[r²SCAN with semicore states] a-InGaO (In:Ga = 3:1), In atom (bonded to 6 O at 2.18 to 2.36 Å), defect-free quenched configuration #8 (remark: such values missed their lab check, which had only other elements; a learned potential made the glass): quadrupole coupling constant C_Q of ¹¹⁵In = -142 MHz
[LAK on r²SCAN geometries] amorphous In-Ga-Zn oxide (In:Ga:Zn = 3:2:1), In atom (bonded to 5 O at 2.03 to 2.28 Å), defect-free, quenched sample 8 (remark: such values missed their lab check, which had only other elements; a learned potential made the glass): quadrupole coupling constant C_Q of ¹¹⁵In = 255 MHz
[LAK on r²SCAN geometries] a-InGaO (In:Ga = 2:1), In atom (bonded to 5 O at 2.12 to 2.25 Å), defect-free quenched configuration #3 (remark: such values missed their lab check, which had only other elements; a learned potential made the glass; the sign means little, as η is near 1): quadrupole coupling constant C_Q of ¹¹⁵In = -160 MHz
[LAK on r²SCAN geometries] a-InZnO (In:Zn = 5:1), In atom (neighbours O at 2.05, 2.07 and 2.18 Å; H at 1.86 and 1.88 Å; nearest metal In at 3.27 Å; 1.78 Å from the defect) at an O vacancy holding two H (charge 0; as two H on metals; the missing O was bonded to 3 In; nearest metals In at 1.8 Å, In at 2.2 Å, In at 2.3 Å, In at 3.1 Å and In at 3.3 Å) (remark: such values missed their lab check, which had only other elements; a learned potential made the glass; includes a lasting rearrangement of the glass): quadrupole coupling constant C_Q of ¹¹⁵In = 185 MHz, EFG tensor asymmetry = 0.18
[r²SCAN with semicore states] am-In2O3, In atom (bonded to 5 O at 2.07 to 2.20 Å) (the higher in coupling of 2 such), defect-free quenched configuration #6 (remark: such values missed their lab check, which had only other elements; a learned potential made the glass): quadrupole coupling constant C_Q of ¹¹⁵In = -200 MHz
[HSE06 on r²SCAN geometries] amorphous In-Zn oxide (In:Zn = 2:1), In atom (bonded to 6 O; 3.85 Å from the defect) at interstitial H (charge -1; as a hydroxyl; nearest metals In at 2.2 Å, In at 2.5 Å, Zn at 2.5 Å, In at 2.9 Å and Zn at 3.2 Å) (remark: such values missed their lab check, which had only other elements; a learned potential made the glass; it may ionize in a larger cell; metals trap two of the electrons, and in HSE06 such forms are almost never as stable as charge +1): quadrupole coupling constant C_Q of ¹¹⁵In = 46 MHz
[r2SCAN meta-GGA] amorphous In-Ga-Zn oxide (In:Ga:Zn = 10:1:1), In atom (bonded to 6 O; 3.78 Å from the defect) at interstitial H (charge -1; as a hydroxyl; nearest metals In at 2.7 Å, In at 2.8 Å, Zn at 2.9 Å, In at 3.2 Å and In at 3.3 Å) (remark: such values missed their lab check, which had only other elements; a learned potential made the glass; it may ionize in a larger cell; metals trap two of the electrons, and in HSE06 such forms are almost never as stable as charge +1): quadrupole coupling constant C_Q of ¹¹⁵In = -320 MHz, EFG tensor asymmetry = 0.61